Relaxed structures from a DFT study of a regular Al-O bond near the interface of Al2O3 on As-terminated In0.5Ga0.5As(001)

They can include metastable forms and reference structures, such as a clean host or a free molecule. Learned potentials proposed many of the starting structures, and made any amorphous part.

A reaction's end (Al58As56Ga24H7In24NO81), relaxed in r2SCAN:
251
Lattice="11.849 0 0 0 11.7451 0 -0.5169 -0.4714 31.2563" pbc="T T T"
As 7.949 2.083 0.224
As 4.16 4.736 0.228
As 0.924 0.747 0.253
As 8.132 7.765 0.277
As 10.717 4.923 0.423
H 5.268 5.768 0.363
As 0.742 6.585 0.51
As 9.628 9.726 0.631
As 3.5 9.404 0.681
In -0.004 2.812 1.553
In 5.833 8.762 1.563
Ga 2.683 11.528 1.616
Ga 8.558 0.045 1.732
In 5.761 2.989 1.683
Ga 2.67 5.773 1.919
Ga 9.046 5.996 1.875
In 11.731 8.68 1.89
As 4.147 1.363 3.009
As 10.12 1.442 3.088
As 7.434 4.465 3.102
As 4.235 7.242 3.187
As 7.297 10.226 3.202
As 1.46 4.165 3.293
As 1.436 10.194 3.312
As 10.184 7.347 3.516
In 5.708 -0.017 4.626
Ga 8.738 2.887 4.561
In 11.631 -0.05 4.655
Ga 2.899 2.786 4.668
In 5.774 5.775 4.684
Ga 2.858 8.701 4.666
In -0.077 5.704 4.766
Ga 8.702 8.82 4.758
As 1.472 1.361 6.11
As 7.371 1.429 6.061
As 4.222 4.268 6.148
As 10.069 4.291 6.136
As 1.507 7.25 6.149
As 7.338 7.297 6.142
As 4.179 10.22 6.121
As 10.09 10.254 6.186
Ga 2.819 -0.087 7.596
Ga 8.725 -0.01 7.578
In 5.823 2.845 7.627
In -0.119 2.852 7.571
Ga 2.854 5.776 7.577
Ga 8.729 5.825 7.57
In -0.124 8.734 7.59
In 5.773 8.777 7.618
As 10.116 1.411 9.036
As 1.464 4.348 9.028
As 4.187 7.259 9.038
As 10.098 7.278 9.044
As 7.391 10.256 9.05
As 4.196 1.379 9.066
As 7.384 4.376 9.064
As 1.472 10.203 9.065
In -0.125 -0.048 10.501
Ga 2.834 2.892 10.483
Ga 8.786 2.914 10.475
In -0.164 5.787 10.498
In 5.765 5.83 10.54
Ga 2.829 8.703 10.509
Ga 8.755 8.788 10.509
In 5.818 -0.051 10.556
As 1.434 1.488 11.941
As 4.242 10.147 11.946
As 7.431 1.495 11.954
As 4.17 4.34 11.998
As 10.144 4.296 12.003
As 1.421 7.251 11.955
As 7.376 7.31 11.968
As 10.15 10.242 11.977
Ga 2.856 -0.04 13.231
Ga 8.854 0.084 13.391
Ga 2.712 5.75 13.437
Ga 8.741 5.804 13.36
In 5.846 2.934 13.464
In -0.138 8.726 13.451
In 5.827 8.746 13.539
In -0.105 2.892 13.574
As 4.169 1.395 14.721
As 1.465 10.37 14.71
As 4.064 7.213 14.841
As 10.048 7.218 14.848
As 7.533 10.372 14.782
As 7.435 4.428 14.969
As 10.182 1.431 15.093
As 1.433 4.352 15.121
Ga 2.914 9.014 16.12
In 5.789 0.003 16.172
Ga 8.913 8.915 16.258
Ga 2.861 2.662 16.399
In 5.694 5.82 16.364
In -0.015 -0.125 16.536
Ga 8.799 3.001 16.49
In 11.553 5.851 16.512
As 6.737 8.109 17.329
As 0.841 8.082 17.417
As 4.777 9.856 17.614
H 8.467 0.38 17.702
As 2.171 0.697 17.749
As 7.375 1.433 17.748
As 4.588 3.71 17.755
As 10.752 9.588 17.87
H 4.028 7.635 17.989
As 9.966 4.535 18.226
H 4.157 6.196 18.717
N 4.223 7.205 18.89
H 1.175 7.835 18.878
Al 2.99 3.897 19.482
H 3.45 7.472 19.496
Al 6.13 7.845 19.659
Al -0.221 3.672 19.848
O 1.369 4.595 19.797
O 9.486 11.386 19.763
O -0.067 1.869 19.97
Al 8.574 5.835 19.974
O 6.77 6.104 19.955
Al 1.544 1.01 20.069
Al 7.424 1.629 20.208
O 6.741 9.473 20.211
O 4.46 0.285 20.334
O 9.267 7.378 20.277
Al 10.329 0.933 20.496
O 9.086 2.236 20.529
Al 8.238 10.46 20.511
O 2.719 2.438 20.656
O 6.055 2.678 20.75
O 3.772 5.063 20.7
Al 5.561 10.776 20.716
Al 4.449 1.88 20.832
O 7.086 0.038 20.959
Al 2.046 5.741 21.121
Al 5.389 5.76 21.066
O 1.179 -0.19 21.273
O 5.224 7.504 21.295
O 2.531 7.437 21.436
O 11.072 3.82 21.562
O 8.629 4.902 21.551
O 0.313 6.325 21.684
Al 9.921 8.136 21.661
O -0.277 8.872 21.898
O 9.099 9.74 21.883
Al 9.281 3.285 21.982
O 4.639 10.028 22.095
Al 3.929 8.349 22.178
O 10.486 0.625 22.272
Al 0.698 10.352 22.389
O 4.362 2.586 22.546
Al 6.147 3.246 22.492
O 6.198 5.051 22.486
Al 1.027 7.779 22.453
O 1.89 4.676 22.573
O 7.768 2.485 22.665
Al 0.087 4.902 22.66
Al 2.662 3.132 22.804
Al 7.901 5.836 22.921
O 9.244 7.091 23.003
O 2.011 9.316 23.028
Al 9.728 10.743 23.202
Al 11.365 1.741 23.349
O 1.203 2.304 23.334
O 10.082 2.939 23.647
Al 4.763 10.937 23.648
O 5.867 0.695 23.771
O 4.001 7.646 23.834
O 11.422 10.665 23.831
O 8.466 -0.064 24.004
Al 7.469 1.393 24.019
O 3.509 0.463 24.175
O 1.147 7.305 24.173
O 6.078 3.098 24.342
O 7.046 6.966 24.277
O 8.29 4.78 24.374
O 11.391 5.111 24.352
O 6.11 9.952 24.407
Al 4.607 1.894 24.471
O 9.044 9.36 24.546
O 3.171 3.237 24.65
Al 8.777 7.638 24.641
Al 2.535 8.516 24.662
Al 5.348 7.126 24.835
Al 9.916 4.211 24.899
O 3.739 9.914 24.914
Al 7.708 10.376 24.979
O -0.105 1.334 25.053
Al 6.642 4.599 25.097
Al 1.47 2.313 25.247
O 5.061 5.42 25.302
Al -0.166 -0.368 25.425
Al 0.757 6.031 25.362
Al 2.995 -0.353 25.728
O 7.882 1.593 25.805
Al 3.547 4.562 25.834
O 2.42 5.845 25.968
O 9.534 6.904 25.99
Al 5.31 9.796 26.037
O 1.327 10.666 25.968
O 2.414 1.239 26.328
O 4.906 1.928 26.291
O 0.934 3.619 26.264
O 9.83 3.381 26.447
O 5.317 8.038 26.361
O 2.215 8.38 26.41
O 10.275 -0.058 26.499
Al 9.514 1.587 26.601
O 7.102 10.206 26.621
Al 6.539 2.288 26.745
O 6.814 4.052 26.746
O 0.253 6.649 26.949
O 4.411 11.071 26.914
Al 10.542 7.489 27.279
O 11.12 9.182 27.308
Al 1.108 9.495 27.408
O 3.464 3.802 27.476
Al 2.096 6.907 27.538
Al 3.471 1.983 27.569
Al 1.074 3.607 28.002
Al 10.591 10.754 28.02
Al 5.178 7.56 28.088
Al 9.663 3.643 28.29
Al 6.738 4.79 28.348
O 3.806 6.468 28.277
Al 7.668 9.959 28.289
O 9.362 1.864 28.371
O 6.877 1.955 28.409
O 8.388 8.405 28.382
O 0.428 11.075 28.407
O 6.566 6.524 28.466
O 1.826 2.085 28.647
O 11.316 4.041 28.698
O 1.646 5.238 28.73
O 1.73 8.381 28.734
Al 4.727 11.167 28.68
O 8.44 4.84 28.78
O 4.674 9.102 28.814
O 9.022 11.057 28.752
O 4.427 1.284 28.935
O 10.301 6.697 28.872
Al 3.596 4.833 28.999
O 6.522 11.113 29.044
Al 8.414 6.805 29.125
Al 7.98 0.757 29.209
O 5.404 4.033 29.206
O 2.936 10.984 29.179
Al 1.522 0.414 29.367
Al -0.143 5.662 29.401
Al 3.031 9.227 29.616
Al 5.666 2.3 29.695
H 9.548 9.421 30.458

A reaction's end (Al58As56Ga24H7In24NO81), relaxed in r2SCAN:
251
Lattice="11.849 0 0 0 11.7451 0 -0.5169 -0.4714 31.2563" pbc="T T T"
As 7.965 2.101 0.237
As 4.149 4.72 0.218
As 0.925 0.733 0.252
As 8.131 7.745 0.281
As 10.671 4.857 0.413
H 5.256 5.747 0.397
As 0.692 6.523 0.503
As 9.624 9.706 0.64
As 3.489 9.37 0.668
In -0.025 2.774 1.566
In 5.821 8.733 1.559
Ga 2.669 11.486 1.617
Ga 8.551 0.021 1.731
In 5.747 2.952 1.68
Ga 2.643 5.731 1.908
Ga 9.029 5.947 1.874
In 11.717 8.627 1.889
As 4.14 1.314 3.007
As 10.109 1.397 3.101
As 7.415 4.421 3.11
As 4.217 7.198 3.177
As 7.291 10.187 3.201
As 1.45 4.122 3.295
As 1.423 10.141 3.309
As 10.17 7.295 3.517
In 5.696 -0.07 4.629
Ga 8.721 2.836 4.566
Ga 2.887 2.73 4.663
In 5.749 5.726 4.681
Ga 2.845 8.645 4.664
In 11.617 11.633 4.656
In 11.757 5.652 4.77
Ga 8.688 8.764 4.757
As 1.467 1.293 6.105
As 7.365 1.365 6.068
As 4.213 4.203 6.147
As 10.063 4.228 6.14
As 7.329 7.23 6.14
As 4.173 10.153 6.121
As 1.502 7.186 6.154
As 10.083 10.185 6.188
Ga 8.719 -0.084 7.581
In -0.126 2.776 7.567
In 5.811 2.777 7.629
Ga 2.845 5.699 7.579
Ga 8.717 5.754 7.571
In 5.764 8.702 7.617
In 11.717 8.663 7.593
Ga 2.809 11.583 7.594
As 10.119 1.328 9.038
As 1.464 4.256 9.031
As 4.189 7.171 9.039
As 10.093 7.199 9.046
As 7.39 10.172 9.049
As 4.192 1.294 9.063
As 7.382 4.295 9.068
As 1.468 10.123 9.071
In -0.13 -0.134 10.514
Ga 2.827 2.787 10.488
Ga 8.782 2.822 10.474
In -0.17 5.695 10.488
In 5.761 5.738 10.55
Ga 2.83 8.612 10.503
Ga 8.751 8.703 10.514
In 5.812 -0.142 10.55
As 7.438 1.384 11.95
As 1.426 7.148 11.94
As 4.244 10.05 11.943
As 1.443 1.377 11.966
As 4.181 4.218 11.998
As 10.147 4.197 11.995
As 7.374 7.223 11.974
As 10.144 10.151 11.989
Ga 2.865 -0.163 13.26
Ga 8.746 5.705 13.345
Ga 8.843 -0.02 13.416
Ga 2.711 5.627 13.409
In -0.121 8.631 13.435
In 5.846 2.793 13.469
In 5.835 8.67 13.546
In -0.115 2.786 13.576
As 1.486 10.23 14.736
As 4.196 1.248 14.76
As 4.059 7.104 14.801
As 10.072 7.113 14.82
As 7.524 10.281 14.837
As 7.449 4.308 14.941
As 10.181 1.325 15.112
As 1.452 4.232 15.103
Ga 2.865 8.793 16.162
Ga 8.944 8.792 16.244
In 5.786 -0.119 16.295
In 5.634 5.644 16.274
Ga 2.853 2.521 16.405
In -0.011 -0.245 16.538
Ga 8.787 2.898 16.499
In -0.265 5.743 16.468
As 6.814 7.884 17.317
As 0.818 7.952 17.456
As 4.761 9.596 17.586
As 4.553 3.617 17.746
H 8.456 0.344 17.792
As 2.162 0.567 17.752
As 7.354 1.386 17.824
As 10.743 9.484 17.88
As 10.015 4.48 18.201
H 4.378 6.506 18.266
H 6.703 5.794 18.799
H 1.175 7.697 18.908
N 4.54 6.898 19.184
Al 2.985 3.95 19.49
H 3.64 7.268 19.477
Al 5.861 8.271 19.513
O 9.562 -0.289 19.745
O 6.909 5.663 19.744
O 1.374 4.658 19.809
Al -0.184 3.717 19.867
Al 1.549 1.029 20.044
O -0.037 1.924 19.957
Al 8.751 5.792 19.969
O 6.753 9.718 20.105
O 4.537 0.356 20.328
Al 7.437 1.742 20.294
O 9.283 7.388 20.277
Al 10.363 1.013 20.5
O 9.119 2.321 20.532
Al 8.29 10.586 20.5
O 2.711 2.436 20.554
O 6.027 2.757 20.733
Al 5.307 5.9 20.742
Al 4.431 1.954 20.819
O 3.736 4.973 20.811
Al 5.657 10.944 20.85
O 7.189 0.16 21.094
Al 2.089 5.779 21.159
O 1.168 -0.142 21.27
O 5.444 7.649 21.27
O 2.636 7.471 21.487
O 11.103 3.873 21.581
O 8.705 4.98 21.582
Al 9.928 8.195 21.646
O 0.357 6.41 21.661
O -0.265 8.923 21.895
O 9.111 9.805 21.859
Al 9.296 3.352 22.002
O 4.695 10.103 22.129
Al 4.081 8.374 22.17
O 10.491 0.714 22.277
O 6.195 5.216 22.292
Al 6.11 3.423 22.434
Al 1.08 7.856 22.446
Al 0.684 10.414 22.395
O 4.326 2.651 22.531
O 7.736 2.594 22.619
O 1.857 4.747 22.628
Al 0.073 5.01 22.659
Al 2.663 3.232 22.868
Al 7.854 5.933 22.878
O 9.223 7.177 22.988
O 1.989 9.401 23.053
Al 9.716 10.802 23.201
Al 11.368 1.823 23.361
O 1.221 2.349 23.364
O 10.066 3.007 23.663
Al 4.765 11.015 23.686
O 5.868 0.78 23.761
O 4.047 7.734 23.838
O 11.406 10.738 23.829
O 8.467 0.019 23.994
Al 7.47 1.48 23.968
O 3.518 0.539 24.194
O 1.181 7.35 24.161
O 6.042 3.234 24.281
O 8.266 4.866 24.349
O 7.043 7.048 24.28
Al 4.619 1.982 24.449
O 11.373 5.198 24.351
O 6.12 10.05 24.438
O 9.037 9.439 24.536
Al 8.77 7.712 24.627
Al 2.549 8.591 24.646
O 3.182 3.316 24.672
Al 9.891 4.307 24.893
Al 5.366 7.202 24.858
O 3.747 9.987 24.93
Al 7.721 10.471 24.999
O -0.13 1.412 25.076
Al 6.646 4.673 25.108
Al 1.464 2.375 25.266
O 5.073 5.503 25.33
Al -0.177 -0.302 25.422
Al 0.769 6.09 25.357
Al 2.996 -0.282 25.737
O 7.885 1.687 25.768
Al 3.565 4.635 25.852
O 2.431 5.911 25.979
O 9.531 6.98 25.979
O 1.324 10.741 25.961
Al 5.322 9.875 26.06
O 2.416 1.308 26.341
O 4.924 2.006 26.276
O 0.94 3.691 26.27
O 9.826 3.469 26.439
O 5.33 8.118 26.379
O 2.217 8.449 26.396
O 10.258 -0.003 26.494
Al 9.527 1.665 26.567
O 7.12 10.287 26.642
O 6.821 4.106 26.747
Al 6.554 2.342 26.751
O 0.259 6.711 26.946
O 4.412 11.146 26.93
Al 10.546 7.553 27.268
O 11.121 9.247 27.303
Al 1.109 9.56 27.394
O 3.475 3.864 27.487
Al 2.109 6.979 27.528
Al 3.488 2.047 27.57
Al 1.086 3.666 28.008
Al 10.597 10.822 28.019
Al 5.19 7.626 28.1
O 9.372 1.925 28.345
Al 9.674 3.706 28.284
Al 6.747 4.849 28.347
O 3.816 6.533 28.285
Al 7.678 10.022 28.308
O 6.89 2.014 28.415
O 8.385 8.464 28.401
O 0.438 11.142 28.396
O 6.574 6.582 28.461
O 1.833 2.146 28.66
O 11.327 4.108 28.693
O 1.659 5.306 28.726
O 1.735 8.447 28.721
Al 4.735 11.23 28.696
O 8.45 4.903 28.772
O 4.682 9.168 28.823
O 9.037 11.114 28.773
O 4.44 1.349 28.935
O 10.31 6.76 28.863
Al 3.607 4.896 29.006
Al 8.421 6.856 29.123
O 6.529 11.174 29.059
Al 8 0.818 29.21
O 5.419 4.095 29.214
O 2.949 11.046 29.208
Al 1.529 0.47 29.374
Al -0.118 5.736 29.364
Al 3.035 9.283 29.618
Al 5.677 2.361 29.703
H 9.543 9.408 30.467

A reaction's end (Al58As56Ga24H7In24NO81), relaxed in HSE06:
251
Lattice="11.849 0 0 0 11.7451 0 -0.5169 -0.4714 31.2563" pbc="T T T"
As 0.93 0.738 0.223
As 7.961 2.079 0.24
As 4.164 4.722 0.21
As 8.124 7.746 0.273
As 10.665 4.844 0.4
H 5.264 5.755 0.402
As 0.673 6.508 0.493
As 3.469 9.349 0.648
As 9.601 9.695 0.649
In 5.801 8.732 1.55
In 11.817 2.765 1.554
Ga 2.664 11.483 1.595
Ga 8.53 0.013 1.738
In 5.727 2.951 1.671
Ga 2.635 5.729 1.891
Ga 9.015 5.941 1.859
In 11.702 8.618 1.873
As 4.122 1.318 3.004
As 10.097 1.398 3.097
As 7.392 4.419 3.1
As 4.199 7.204 3.171
As 7.256 10.186 3.2
As 1.422 4.13 3.286
As 1.4 10.145 3.288
As 10.151 7.296 3.505
In 5.664 -0.068 4.631
Ga 8.701 2.842 4.564
Ga 2.857 2.738 4.662
In 5.728 5.73 4.674
Ga 2.815 8.654 4.659
In 11.598 11.632 4.651
In 11.73 5.658 4.765
Ga 8.66 8.765 4.753
As 1.425 1.308 6.112
As 7.326 1.378 6.067
As 4.184 4.22 6.147
As 10.034 4.245 6.146
As 7.289 7.242 6.146
As 4.134 10.168 6.13
As 1.457 7.204 6.153
As 10.05 10.199 6.185
Ga 8.678 -0.069 7.583
In 5.774 2.79 7.63
In 11.684 2.793 7.579
Ga 2.805 5.721 7.577
Ga 8.681 5.77 7.584
In 5.721 8.716 7.624
In 11.672 8.68 7.597
Ga 2.767 11.604 7.61
As 10.071 1.351 9.049
As 1.417 4.29 9.04
As 4.153 1.324 9.082
As 7.33 4.312 9.081
As 4.135 7.197 9.052
As 10.051 7.227 9.065
As 1.402 10.151 9.086
As 7.333 10.199 9.06
In 11.658 -0.104 10.537
Ga 2.785 2.833 10.504
Ga 8.73 2.84 10.495
In 11.642 5.731 10.508
Ga 2.763 8.64 10.518
Ga 8.691 8.731 10.528
In 5.763 -0.115 10.575
In 5.7 5.754 10.554
As 1.38 1.432 11.971
As 7.37 1.422 11.99
As 10.105 4.231 12.006
As 4.13 4.261 12.042
As 1.363 7.188 11.99
As 7.294 7.25 11.979
As 4.175 10.08 11.956
As 10.074 10.188 12.017
Ga 2.801 -0.107 13.258
Ga 8.68 5.733 13.336
Ga 8.766 0.007 13.459
In 5.789 2.839 13.524
Ga 2.674 5.69 13.469
In -0.203 8.674 13.473
In -0.156 2.842 13.599
In 5.731 8.669 13.553
As 1.385 10.325 14.744
As 4.129 1.277 14.784
As 9.943 7.171 14.832
As 7.364 10.312 14.84
As 4.013 7.135 14.916
As 7.4 4.376 14.978
As 10.139 1.378 15.119
As 1.386 4.299 15.168
Ga 8.72 8.82 16.234
Ga 2.842 8.994 16.17
In 5.643 -0.141 16.362
Ga 2.78 2.525 16.442
In 5.646 5.667 16.431
Ga 8.744 2.938 16.5
In 11.471 5.84 16.474
In -0.074 -0.154 16.595
H 2.84 6.547 17.36
As 0.598 8.138 17.394
As 6.548 7.977 17.49
H 8.455 0.331 17.742
As 4.656 3.464 17.723
As 2.14 0.567 17.815
As 7.349 1.369 17.793
As 4.646 9.642 17.802
As 10.515 9.582 17.816
As 10.055 4.512 18.276
N 3.128 6.529 18.34
H 4.057 6.956 18.342
H 2.527 7.197 18.82
H 0.839 7.883 18.877
Al 3.178 4.691 19.02
O 9.63 -0.225 19.75
O 1.536 4.67 19.76
O 6.921 5.936 19.844
Al -0.036 3.736 19.879
Al 6.947 7.88 19.904
O 0.012 1.948 19.953
Al 8.676 5.734 19.996
Al 1.568 1.023 20.153
O 6.951 9.66 20.168
O 4.63 0.419 20.256
Al 7.457 1.772 20.25
O 8.805 7.516 20.4
Al 10.42 1.066 20.516
O 9.144 2.352 20.513
Al 8.362 10.691 20.52
O 3.922 5.201 20.605
Al 4.439 2.029 20.732
O 6.084 2.838 20.702
Al 5.677 10.887 20.677
O 2.657 2.251 20.944
Al 5.557 5.779 20.939
O 7.179 0.184 21.01
O 5.499 7.551 21.109
O 1.027 -0.22 21.237
Al 2.212 5.751 21.175
O 2.677 7.48 21.439
O 11.194 3.845 21.584
O 8.787 4.977 21.619
O 0.469 6.317 21.657
Al 9.838 8.253 21.695
O -0.302 8.82 21.884
O 9.155 9.887 21.883
Al 9.364 3.327 22.007
Al 4.17 8.333 22.035
O 4.744 10.069 22.022
O 10.469 0.764 22.305
O 6.294 5.138 22.446
Al 1.109 7.803 22.418
Al 0.627 10.344 22.386
O 4.459 2.674 22.528
Al 6.18 3.329 22.466
O 7.801 2.551 22.624
O 2.025 4.645 22.556
Al 2.678 3.012 22.652
Al 0.233 4.914 22.674
Al 7.96 5.889 22.954
O 9.271 7.178 23.009
O 1.933 9.367 23.042
Al 9.727 10.879 23.227
Al 11.378 1.821 23.402
O 1.202 2.367 23.383
Al 4.803 10.987 23.605
O 10.104 3.023 23.675
O 4.131 7.725 23.732
O 5.899 0.743 23.778
O 11.405 10.746 23.827
O 8.465 0.035 24.027
Al 7.472 1.504 24.024
O 3.54 0.512 24.124
O 1.276 7.262 24.118
O 6.164 3.136 24.332
O -0.378 5.151 24.345
O 7.101 7.039 24.276
Al 4.639 1.95 24.438
O 8.339 4.855 24.409
O 6.134 10.003 24.386
O 9.043 9.448 24.53
O 3.224 3.244 24.646
Al 8.806 7.728 24.649
Al 2.595 8.553 24.577
Al 5.401 7.166 24.809
Al 9.976 4.294 24.919
O 3.768 9.964 24.857
Al 7.711 10.461 24.973
O -0.097 1.412 25.101
Al 6.695 4.632 25.11
Al 1.533 2.386 25.236
O 5.117 5.456 25.262
Al -0.139 -0.298 25.426
Al 0.855 6.042 25.352
Al 3.024 -0.304 25.677
O 7.928 1.669 25.815
Al 3.604 4.576 25.802
O 1.355 10.726 25.936
O 2.514 5.89 25.968
O 9.598 6.981 25.965
Al 5.323 9.835 26.003
O 2.454 1.28 26.305
O 4.957 1.961 26.27
O 1.008 3.699 26.254
O 5.332 8.078 26.334
O 2.247 8.429 26.332
O 10.303 -0.01 26.504
O 9.881 3.45 26.46
Al 9.565 1.652 26.598
O 7.111 10.245 26.607
Al 6.576 2.331 26.754
O 6.83 4.096 26.758
O 0.327 6.683 26.93
O 4.417 11.097 26.884
Al 10.62 7.529 27.249
O 11.167 9.226 27.288
Al 1.153 9.543 27.352
Al 3.518 2.022 27.536
O 3.525 3.84 27.462
Al 2.176 6.976 27.489
Al 1.131 3.65 27.993
Al 10.634 10.795 28.011
Al 5.225 7.608 28.069
Al 9.71 3.695 28.307
O 3.853 6.52 28.277
Al 7.695 10.014 28.271
O 9.404 1.917 28.37
O 6.921 2.018 28.42
Al 6.774 4.832 28.357
O 6.605 6.567 28.441
O 8.398 8.46 28.397
O 0.477 11.112 28.381
O 1.868 2.12 28.627
Al 4.764 11.213 28.646
O 11.372 4.093 28.687
O 1.706 5.274 28.722
O 1.798 8.438 28.668
O 9.06 11.099 28.743
O 8.481 4.899 28.766
O 10.352 6.746 28.836
O 4.724 9.15 28.796
O 4.47 1.327 28.903
Al 3.635 4.877 28.979
O 6.556 11.172 29.018
Al 8.451 6.851 29.102
Al 8.02 0.803 29.201
O 5.443 4.083 29.225
O 2.992 11.031 29.193
Al 1.565 0.449 29.349
Al -0.07 5.723 29.341
Al 3.079 9.27 29.593
Al 5.691 2.34 29.689
H 9.494 9.431 30.474
